Computed values

a-InGaZnO4 model prepared by cooling at 3 K/ps, O atom (bonded to 1 In, 1 Ga and 1 Zn; to 1 In and 1 Ga without the defect; 3.05 Å from the defect) at an O vacancy (charge 0; the missing O was bonded to 2 In, 1 Ga and 1 Zn; nearest metals Ga at 1.5 Å, Zn at 1.8 Å, In at 2.0 Å, In at 2.5 Å and Zn at 3.3 Å) by HSE06 on r2SCAN geometries (remark: such values missed their lab check; a learned potential made the glass) => ¹⁷O NMR quadrupolar coupling parameter C_Q 3.80 MHz